DFT results

| formula | space group | theory | E<sub>f</sub> [eV per atom] |
|---|---|---|---|
| CsAuCl<sub>2</sub> | No. 166 | r2SCAN+rVV10 | -1.24 |
| Ag<sub>3</sub>Ru(NH<sub>3</sub>)<sub>6</sub>(CN)<sub>6</sub>·2H<sub>2</sub>O | No. 2 | r2SCAN+rVV10 | -0.20 |
| CaY5Zn6 | Cmmm | DFT-r2SCAN | -0.36 |
| BaMnSe3 | C2/c | r2SCAN+rVV10 | -1.36 |
| Hf4Pd15In | P4/mmm | DFT-r2SCAN | -0.83 |
| In<sub>5</sub>GaS<sub>8</sub> | No. 82 | DFT-r2SCAN | -0.65 |
| Rh<sub>4</sub>PtZn<sub>2</sub>Ga | No. 123 | DFT-r2SCAN | -0.39 |
| Sr3RhPd | P21/c | DFT-r2SCAN | -0.33 |
| SrLaNi2Ge4 | #38 | DFT-r2SCAN | -0.68 |
| Rb<sub>2</sub>YNpSe<sub>4</sub> | No. 10 | r2SCAN+rVV10 | -1.92 |
| Na3Cr2NpSe6 | C2/m | DFT-r2SCAN | -1.30 |
| Rb<sub>3</sub>AcBi<sub>2</sub>S<sub>6</sub> | No. 12 | r2SCAN+rVV10 | -1.35 |